First-principles data

Pᵢ in NTa (space group No. 189) (P pushes one N aside and takes its lattice position, P2 atmosphere at 1 bar, barring compound formation) was studied in r2SCAN+rVV10 on rescaled r2SCAN geometries (remark: not checked against measurements; the small cell strains the interstitial, raising its energy), where its log₁₀ c_eq (dissolved P atoms per host atom, T = 100 °C) equals -55.6, its log₁₀ c_eq (dissolved P atoms per host atom, T = 400 °C) equals -33.0 and its log₁₀ c_eq (dissolved P atoms per host atom, T = 800 °C) equals -22.4.
Within r2SCAN+rVV10 on rescaled r2SCAN geometries, interstitial P in ZrN (space group Fm-3m) (P takes a site of N and pushes that atom out, under 1 bar of P2, if no compound forms) (remark: not checked against measurements) is found to have a log₁₀ c_eq (dissolved P atoms per host atom, T = 100 °C) of -67.5, a log₁₀ c_eq (dissolved P atoms per host atom, T = 400 °C) of -39.4 and a log₁₀ c_eq (dissolved P atoms per host atom, T = 800 °C) of -26.4.
Within r2SCAN+rVV10 on rescaled r2SCAN geometries, Pᵢ in Al₃Ni₂ (space group No. 164) (P pushes one Al aside and takes its lattice position, PH₃/H₂ atmosphere at 1 bar of each gas, barring compound formation) (remark: not checked against measurements; beyond the dilute limit, so only a formal value) is found to have a log₁₀ c_eq (dissolved P atoms per host atom, T = 800 °C) of -1.7.
P trapped at a vacancy in Ti (space group P63/mmc) (vacancies in equilibrium, under 1 bar each of PH3 and H2, if no compound forms) was studied in r2SCAN (remark: not checked against measurements; beyond the dilute limit, so only a formal value), where its log₁₀ c_eq (dissolved P atoms per host atom, T = 100 °C) equals 26.5, its log₁₀ c_eq (dissolved P atoms per host atom, T = 400 °C) equals 15.3 and its log₁₀ c_eq (dissolved P atoms per host atom, T = 800 °C) equals 10.2.
P at a vacancy trap site in Pd (space group No. 225) (equilibrated vacancies, P_P2 = 1 bar, provided no compound phase forms) was studied in r2SCAN (remark: not checked against measurements; run without spin, though r2SCAN would give the crystal moments; beyond the dilute limit, so only a formal value), where its log₁₀ c_eq (dissolved P atoms per host atom, T = 100 °C) equals 23.0, its log₁₀ c_eq (dissolved P atoms per host atom, T = 400 °C) equals 11.4 and its log₁₀ c_eq (dissolved P atoms per host atom, T = 800 °C) equals 6.0.
P trapped at a vacancy in Ni (space group Fm-3m) (ferromagnetic, vacancies in equilibrium, under 1 bar of P2, if no compound forms) was studied in r2SCAN on rescaled RPBE geometries (remark: not checked against measurements; this functional tends to overestimate metals' moments; beyond the dilute limit, so only a formal value), where its log₁₀ c_eq (dissolved P atoms per host atom, T = 100 °C) equals 18.3, its log₁₀ c_eq (dissolved P atoms per host atom, T = 400 °C) equals 8.5 and its log₁₀ c_eq (dissolved P atoms per host atom, T = 800 °C) equals 4.0.
Interstitial P in Ta (space group Im-3m) (under 1 bar of P2, if no compound forms) was studied in r2SCAN+rVV10 on rescaled r2SCAN geometries (remark: not checked against measurements; beyond the dilute limit, so only a formal value), where its log₁₀ c_eq (dissolved P atoms per host atom, T = 100 °C) equals 8.2, its log₁₀ c_eq (dissolved P atoms per host atom, T = 400 °C) equals 2.5 and its log₁₀ c_eq (dissolved P atoms per host atom, T = 800 °C) equals -0.1.
Pᵢ in HfN (space group No. 225) (P pushes one N aside and takes its lattice position, PH₃/H₂ atmosphere at 1 bar of each gas, barring compound formation) was studied in r2SCAN+rVV10 on rescaled r2SCAN geometries (remark: not checked against measurements; the small cell strains the interstitial, raising its energy), where its log₁₀ c_eq (dissolved P atoms per host atom, T = 100 °C) equals -81.3, its log₁₀ c_eq (dissolved P atoms per host atom, T = 400 °C) equals -44.7 and its log₁₀ c_eq (dissolved P atoms per host atom, T = 800 °C) equals -27.6.